| Compound | Symmetry | Method | Volume [Å³ per atom] |
|---|---|---|---|
| LiCoNiAl4 | P4/mmm | r²SCAN | 13.5 |